First-principles data

At the GGA-PBEsol level, Mo substituting for Hf in HfZr3C4 (Cmmm) (under -2.4% of biaxial strain in the (110) plane, 1 in 4) shows an a of 6.423 Å, a lattice constant b of 6.622 Å, a lattice constant c of 4.542 Å, an average nearest-neighbor distance at the 6-coordinate dopant site of 2.240 Å and a volumetric strain based on volume per atom of -0.778 %.